Calculated properties

At the LDA level, polar orthorhombic (Pca21) ZrO₂ with Mg on 6.25% of the cation sites and Nb on 12.5% of the cation sites (stress-free, single Zr₂₆Nb₄Mg₂O₆₄ special quasirandom structure, lowest-barrier path found without constraints for polarization reversal in 32 formula units) (remark: not checked against measurements) shows a polarization switching barrier of 22.1 meV per formula unit.
At the RPBE at r2SCAN's lattice level, a Sr(Zr)-Si(Zr) pair in monoclinic zirconia (defect charge -2, C1 point symmetry) (remark: the structure may be metastable in r2SCAN) shows an average Si–O bond length over 4 bonds to the defect Si of 1.656 angstrom.
According to HISS, a Si dangling bond (backed by three N) with P in place of the Si near the interface of Si3N4 on the polar faces of Al0.25Ga0.75N (1.0 Å into the amorphous Si3N4 from interface 2, the N face, (000-1), of Al0.25Ga0.75N against Si3N4) (remark: one site in one model; the same calculation in HSE06 missed its lab check) has an energy of the 0/-1 transition level relative to the valence-band edge of Al₀.₂₅Ga₀.₇₅N of 3.98 eV and an energy of the -1/-2 transition level relative to the valence-band edge of Al₀.₂₅Ga₀.₇₅N of 4.38 eV.
According to PBEsol, an ordered alloy with Ti on 1 of 16 Cu sites in Cu in Fm-3m (neutral Cu15Ti cell of symmetry Im-3m, in tension along [110], other stresses relaxed) has a true tensile stress at 8.1% strain of 4.60 GPa, a true tensile stress at 8.8% strain of 4.41 GPa and a true tensile stress at 10% strain of 3.48 GPa.